Simulation summary

Ir (P63/mmc)
functional: PW91
theoretical band gap: 0.00 eV
experimental value: Ir (phase not stated): band gap 0 eV (metallic, no gap)

trigonal ordered Mg0.375Zn0.625S0.875Se0.125 (P3m1)
functional: PBE+D4
remark: doubtful: it includes the strain energy of another functional's geometry
E_f: -1.10 eV per atom